{"compound": "MgSeO3", "space_group": "Pnma", "method": "sX-LDA", "theoretical band-gap energy [eV]": 5.27}
{"compound": "Ti2RuAl3", "space_group": "P63/mmc", "system": "(10-10) surface, 13.2 Å film", "method": "r2SCAN", "theoretical band-gap energy [eV]": 0.00}
{"compound": "Cd3S2Se(010) surface", "space_group": "Cc, No. 9", "system": "7.3 Å film", "method": "HSEsol", "theoretical band-gap energy [eV]": 2.37}
{"compound": "hafnium zirconium niobium nitride Hf2Zr2NbN5", "space_group": "I4mm, No. 107", "system": "(110) slab, 9.0 Å film", "method": "HSE03", "theoretical band-gap energy [eV]": 0.00}